DFT results

r2SCAN meta-GGA predicts that an In atom (bonded to 5 O; 3.66 Å from the defect) at interstitial H (charge +1; as a hydroxyl; nearest metals Zn at 2.4 Å, Zn at 2.4 Å, Zn at 2.5 Å, Zn at 2.5 Å and In at 3.0 Å) in amorphous In-Zn oxide (In:Zn = 1:3) (remark: such values missed their lab check, which had only other elements; a learned potential made the glass; includes a lasting rearrangement of the glass; the sign means little, as η is near 1) has a ¹¹⁵In nuclear quadrupole coupling constant (C_Q) of -55 MHz and an electric-field-gradient (EFG) asymmetry η of 0.90.